Calculated properties

crystal & symmetry & system & theory & work function [eV] \\
\hline
Nb7Ru & I4/mmm & (100) surface, 9.1 Å film & DFT-HSE06 & 4.52 \\